Calculations on Ag3C3N3Te2S in Cm with DFT-HSE06 yield a mean nearest-neighbour (NN) separation for sulfur of 1.663 angstrom and a mean nearest-neighbour (NN) separation for tellurium of 2.036 angstrom.

Calculations on ZrTiSe5S in Pm with r2SCAN+D3(BJ) yield a mean nearest-neighbour (NN) separation for sulfur of 2.184 angstrom and a mean nearest-neighbour (NN) separation for selenium of 2.444 angstrom.

With DFT-r2SCAN, we obtain for CsNa2SbSe2S2 in Fmm2 a mean nearest-neighbour (NN) separation for sulfur of 2.345 angstrom.

Calculations on BaSr2NiS2O2 in P1 with DFT-PBEsol yield a mean nearest-neighbour (NN) separation for sulfur of 2.486 angstrom.

Calculations on ZrTiS6 in Pm with r2SCAN+D3(BJ) yield a mean nearest-neighbour (NN) separation for sulfur of 2.210 angstrom.

Calculations on LiSe5S3 in P1 with rVV10 yield a mean nearest-neighbour (NN) separation for sulfur of 2.085 angstrom.

Calculations on AgSbSe2S in Cmc21 with DFT-r2SCAN yield a mean nearest-neighbour (NN) separation for sulfur of 2.237 angstrom.

Calculations on PbSn2ZnSe3S in Cm with DFT-r2SCAN yield a mean nearest-neighbour (NN) separation for sulfur of 2.418 angstrom and a mean nearest-neighbour (NN) separation for selenium of 2.540 angstrom.

Calculations on CaAg2SiSe3S in P1 with DFT-HSE06 yield a mean nearest-neighbour (NN) separation for sulfur of 2.127 angstrom.

With r2SCAN+D3(BJ), we obtain for AgGaP2Se4S2 in C2 a mean nearest-neighbour (NN) separation for sulfur of 2.029 angstrom and a mean nearest-neighbour (NN) separation for selenium of 2.200 angstrom.

With DFT-HSE06, we obtain for SrLuCuSe2S in Cmc21 a mean nearest-neighbour (NN) separation for sulfur of 2.317 angstrom.

With DFT-r2SCAN, we obtain for AgHgPS4 in Pc a mean nearest-neighbour (NN) separation for sulfur of 2.059 angstrom.

Calculations on LiVSeS2 in Cm with DFT-HSE06 yield a mean nearest-neighbour (NN) separation for sulfur of 2.167 angstrom.

Calculations on Ca2SiSe2S2 in Cc with DFT-r2SCAN yield a mean nearest-neighbour (NN) separation for sulfur of 2.127 angstrom and a mean nearest-neighbour (NN) separation for selenium of 2.278 angstrom.

Calculations on strontium trisulfide in Pc with DFT-r2SCAN yield a mean nearest-neighbour (NN) separation for sulfur of 2.080 angstrom.

With HSE06+D3, we obtain for NaAlP2SeS5 in P1 a mean nearest-neighbour (NN) separation for sulfur of 2.029 angstrom.

Calculations on Cd3Al3Sb3SO2 in Cm with DFT-r2SCAN yield a mean nearest-neighbour (NN) separation for sulfur of 2.248 angstrom and a mean nearest-neighbour (NN) separation for oxygen of 1.771 angstrom.

Calculations on K4H4TeS3 in P1 with DFT-PBEsol yield a mean nearest-neighbour (NN) separation for sulfur of 2.258 angstrom.

Calculations on Ti2Te5S in Pm with r2SCAN+D3(BJ) yield a mean nearest-neighbour (NN) separation for sulfur of 2.428 angstrom and a mean nearest-neighbour (NN) separation for tellurium of 2.716 angstrom.

Calculations on Ba2Cu2HfS5 in C2/m with DFT-r2SCAN yield a mean nearest-neighbour (NN) separation for sulfur of 2.314 angstrom.